We ran r²SCAN+U on orthorhombic CaFe2O4 (Cmcm, #63) and found that its volumetric mass density is 4.78 g cm⁻³ and its formation energy with respect to competing phases is 21 meV/atom. When CaFe2O4 (Pnma) is measured, the density is 4.68 g/cm³.

We ran r²SCAN on Ru2O5 (P42/mnm) and found that its volumetric mass density is 5.30 g cm⁻³ and its formation energy with respect to competing phases is 94 meV/atom.

We ran r²SCAN on monoclinic CrNb10VAsTe15 (Pm, #6) and found that its volumetric mass density is 6.90 g cm⁻³, its formation energy with respect to competing phases is 32 meV/atom, its cohesive energy Ec is 4.45 eV/atom and its electronic density of states at the Fermi level N(EF) is 0.44 per eV per atom.

We ran r²SCAN on hexagonal Y5Si3C (P6_3/mcm, #193) and found that its volumetric mass density is 4.49 g cm⁻³, its formation energy with respect to competing phases is 48 meV/atom, its cohesive energy Ec is 5.41 eV/atom and its electronic density of states at the Fermi level N(EF) is 0.70 per eV per atom.

When stannite Cu2ZnSiTe4 is calculated with r²SCAN, the volumetric mass density is 5.71 g cm⁻³, the formation energy with respect to competing phases is 9 meV/atom and the cohesive energy Ec is 3.11 eV/atom. When it is measured, the density is 5.77 g/cm³ (stannite, 300 K, X-ray).

We ran GGA-PBEsol on orthorhombic Hf3N4 (Pnma, #62) and found that its volumetric mass density is 12.03 g cm⁻³ and its formation energy with respect to competing phases is 14 meV/atom. Experimentally, Hf3N4 (cubic (c-Hf3N4), I-43d) has a density of 13.06 g/cm³.

We ran r²SCAN on CaIn2O4 (Fd-3m) and found that its volumetric mass density is 5.55 g cm⁻³, its formation energy with respect to competing phases is 15 meV/atom and its cohesive energy Ec is 4.84 eV/atom.

We ran r²SCAN on tetragonal Al2Zr2S2F7 (I4/mmm, #139) and found that its volumetric mass density is 3.99 g cm⁻³, its formation energy with respect to competing phases is 48 meV/atom, its cohesive energy Ec is 5.62 eV/atom and its electronic density of states at the Fermi level N(EF) is 0.20 per eV per atom.

When tetragonal K5AuSe2 (I4/mcm, #140) is calculated with r²SCAN+rVV10, the volumetric mass density is 3.77 g cm⁻³, the formation energy with respect to competing phases is 21 meV/atom, the cohesive energy Ec is 2.74 eV/atom and the electronic density of states at the Fermi level N(EF) is 0.13 per eV per atom.

When hexagonal AcTiGe3 (P6_3/mmc, #194) is calculated with r²SCAN, the volumetric mass density is 7.62 g cm⁻³, the cohesive energy Ec is 4.70 eV/atom and the electronic density of states at the Fermi level N(EF) is 0.255 per eV per atom.

We ran r²SCAN on trigonal AlVO4 (P3_121, #152) and found that its volumetric mass density is 2.53 g cm⁻³, its formation energy with respect to competing phases is 32 meV/atom and its cohesive energy Ec is 6.10 eV/atom.

We ran r²SCAN+rVV10 on chalcostibite CuSbS2 and found that its volumetric mass density is 5.04 g cm⁻³, its formation energy with respect to competing phases is 2 meV/atom and its cohesive energy Ec is 3.58 eV/atom. Experiment gives it a density of 5.011 g/cm³ (chalcostibite, calculated from X-ray cell).